According to r²SCAN, rhombohedral Cu₃RuO₆ [R-3, No. 148] has a density of 6.40 g cm⁻³, an E_hull (compound itself excluded from the hull) of 79 meV per atom, a crystal binding energy relative to isolated atoms of 4.26 eV/atom and a Fermi-level density of states of 0.29 per eV per atom.
At the r²SCAN level, tetragonal Eu₃Ag₂ [P4/mbm, No. 127] shows a density of 7.26 g cm⁻³, an E_hull (compound itself excluded from the hull) of 2 meV per atom, a crystal binding energy relative to isolated atoms of 2.71 eV/atom and a Fermi-level density of states of 0.84 per eV per atom.
According to r2SCAN+rVV10, CdZn3S4 [P-43m] has a density of 4.39 g cm⁻³, an E_hull (compound itself excluded from the hull) of 17 meV per atom and a crystal binding energy relative to isolated atoms of 3.23 eV/atom.
At the r²SCAN level, orthorhombic DyPd₂Ga [Pnma, No. 62] shows a density of 10.21 g cm⁻³, an E_hull (compound itself excluded from the hull) of -18 meV per atom and a Fermi-level density of states of 0.54 per eV per atom.
At the r2SCAN+rVV10 level, rhombohedral LiZr₂(AsO₄)₃ [R-3c, No. 167] shows a density of 3.76 g cm⁻³, an E_hull (compound itself excluded from the hull) of 19 meV per atom and a crystal binding energy relative to isolated atoms of 5.44 eV/atom.
At the r²SCAN level, Ti64Ni [P-6m2] (no spin) shows a density of 4.62 g cm⁻³, a crystal binding energy relative to isolated atoms of 4.65 eV/atom and a Fermi-level density of states of 0.962 per eV per atom.
In the lab, Cu2CdSnS4 (I-42m) shows a density of 4.75 g/cm³ (tetragonal). According to r²SCAN, stannite Cu₂CdSnS₄ has a density of 4.76 g cm⁻³, an E_hull (compound itself excluded from the hull) of 6 meV per atom and a crystal binding energy relative to isolated atoms of 3.52 eV/atom.
At the r²SCAN level, Th3Ru [Cmcm] shows a density of 11.94 g cm⁻³, an E_hull (compound itself excluded from the hull) of 24 meV per atom, a crystal binding energy relative to isolated atoms of 6.36 eV/atom and a Fermi-level density of states of 1.08 per eV per atom.
At the r²SCAN level, rhombohedral HfNb₂C₂ [R-3m, No. 166] shows a density of 9.58 g cm⁻³, an E_hull (compound itself excluded from the hull) of 6 meV per atom, a crystal binding energy relative to isolated atoms of 7.68 eV/atom and a Fermi-level density of states of 0.22 per eV per atom.
Experimentally, HoAgTe2 (trigonal, CuScS2 type, P3m1) has a density of 7.8 g/cm³ (X-ray). At the r2SCAN+rVV10 level, tetragonal HoAgTe₂ [P-42₁m, No. 113] shows a density of 7.58 g cm⁻³ and an E_hull (compound itself excluded from the hull) of 0 meV per atom.
At the r2SCAN+rVV10 level, orthorhombic K₂Cu₂SnTe₄ [Fmm2, No. 42] shows a density of 5.33 g cm⁻³, an E_hull (compound itself excluded from the hull) of 21 meV per atom and a crystal binding energy relative to isolated atoms of 3.18 eV/atom.
At the r2SCAN+rVV10 level, In16SbAs15 [I-43m] shows a density of 5.61 g cm⁻³, an E_hull (compound itself excluded from the hull) of 3 meV per atom and a crystal binding energy relative to isolated atoms of 3.19 eV/atom.
Experiment gives ZnTe (F-43m) a density of 5.636 g/cm³ (300 K) and a cohesive energy of 109 kcal/mol (ZnS type, atomization enthalpy at 298 K, thermochemical cycle). According to r2SCAN+rVV10, cubic ZnTe has a density of 5.67 g cm⁻³, an E_hull (compound itself excluded from the hull) of -365 meV per atom and a crystal binding energy relative to isolated atoms of 2.61 eV/atom.
At the r²SCAN level, rhombohedral K₃MnCrO₈ [R3m, No. 160] shows a density of 2.89 g cm⁻³, an E_hull (compound itself excluded from the hull) of 8 meV per atom and a crystal binding energy relative to isolated atoms of 4.34 eV/atom.
According to r²SCAN, Ti3PtC2 [P63/mmc] has a density of 8.27 g cm⁻³, an E_hull (compound itself excluded from the hull) of 36 meV per atom, a crystal binding energy relative to isolated atoms of 6.79 eV/atom and a Fermi-level density of states of 0.58 per eV per atom.
According to r2SCAN+rVV10, rhombohedral NaHfSb₂ [R-3m, No. 166] has a density of 6.81 g cm⁻³, a crystal binding energy relative to isolated atoms of 3.82 eV/atom and a Fermi-level density of states of 0.324 per eV per atom.
According to r2SCAN+rVV10, rhombohedral Pb₃Se₄ [R-3m, No. 166] has a density of 7.90 g cm⁻³, an E_hull (compound itself excluded from the hull) of 140 meV per atom, a crystal binding energy relative to isolated atoms of 3.31 eV/atom and a Fermi-level density of states of 0.59 per eV per atom.
At the r²SCAN level, tetragonal Lu₃NiRh₂ [P4/mmm, No. 123] shows a density of 11.99 g cm⁻³, an E_hull (compound itself excluded from the hull) of 20 meV per atom, a crystal binding energy relative to isolated atoms of 5.56 eV/atom and a Fermi-level density of states of 0.45 per eV per atom.
At the r²SCAN level, rhombohedral Zr₅In₂C₃ [R-3m, No. 166] shows a density of 6.91 g cm⁻³, an E_hull (compound itself excluded from the hull) of 0 meV per atom, a crystal binding energy relative to isolated atoms of 6.49 eV/atom and a Fermi-level density of states of 0.24 per eV per atom.
According to r²SCAN, rhombohedral Sr₄ZrO₆ [R-3c, No. 167] has a density of 5.15 g cm⁻³, an E_hull (compound itself excluded from the hull) of 66 meV per atom and a crystal binding energy relative to isolated atoms of 5.91 eV/atom.
According to r2SCAN+D4, trigonal Sb₄AsTe₇ [P-3m1, No. 164] has a density of 6.35 g cm⁻³, an E_hull (compound itself excluded from the hull) of 48 meV per atom and a Fermi-level density of states of 0.40 per eV per atom.
According to r²SCAN, cubic Zr₃Ni₃N [Fd-3m, No. 227] has a density of 7.77 g cm⁻³, an E_hull (compound itself excluded from the hull) of 53 meV per atom, a crystal binding energy relative to isolated atoms of 5.94 eV/atom and a Fermi-level density of states of 0.51 per eV per atom.
At the r2SCAN+U level, KNiSbO4 [Cm] shows a density of 4.66 g cm⁻³ and an E_hull (compound itself excluded from the hull) of 38 meV per atom.
According to r²SCAN, orthorhombic CaAgSb [Pnma, No. 62] has a density of 5.98 g cm⁻³, an E_hull (compound itself excluded from the hull) of 7 meV per atom and a crystal binding energy relative to isolated atoms of 3.30 eV/atom.